Simulation summary

Within G0W0@ωB97X-D3(BJ)//ωB97X-D3(BJ), gaseous Zn(OEt) (name: ethoxozinc) (remark: not checked against measurements) is found to have a binding energy of occupied level 13 (counted from the highest, with levels of like energy grouped) of 29.5 eV.
interstitial hydrogen in amorphous indium antimony oxide (In:Sb = 5:1) (charge -1, with H bonded to Sb at 1.78 Å, In at 2.11 Å, and 2.42 Å from the nearest O) was studied in r2SCAN (remark: a learned potential made the glass; this method's wavenumbers just missed their lab check), where its highest harmonic wavenumber of H equals 1629 cm-1 and its Bader charge of H equals -0.42 e.